First-principles data

With derived from Berry phases for the Born charges (r2SCAN), we obtain for monoclinic Ba2InUS6 [P21/c, monoclinic] an average In BEC of 3.47 e.